Ba4Mo3S7 (space group Fm-3m)
functional: DFT (r2SCAN)
mass density: 4.79 g/cm^3
energy above the convex hull of competing phases: 107 meV atom⁻¹
cohesive energy (E<sub>coh</sub>): 4.89 eV/atom

TiAg<sub>6</sub>Al<sub>2</sub> (space group #139)
functional: DFT (r2SCAN)
mass density: 8.26 g/cm^3
energy above the convex hull of competing phases: 32 meV atom⁻¹
cohesive energy (E<sub>coh</sub>): 3.36 eV/atom
density of states at the Fermi level: 0.34 per eV per atom